Compound	Symmetry	experiment	Functional	Remark	ΔH_f [eV per atom]
Mg4Se3S	Pm-3m, no. 221	-	PBEsol	-	-1.31
ZrWC	P3m1	-	r2SCAN	-	-0.42
TaRhRu2	P4/mmm, no. 123	-	PET-OMat-S (machine-learned potential)	-	-0.32
In2NP	P-4m2, no. 115	-	LDA	-	-0.05
SnSi3O8	Immm	-	r2SCAN	doubtful: it includes the strain energy of another functional's geometry	-2.55
rock-salt SnS	Fm-3m	SnS (Pnma): formation enthalpy -100 kJ/mol, or -0.5182 eV/atom (298 K)	rev-vdW-DF2	-	-0.57
HfAu2In	Fm-3m	-	MS2	doubtful: it includes the strain energy of another functional's geometry	-0.48
Ni2AgIn	Fm-3m	-	PBEsol	-	-0.01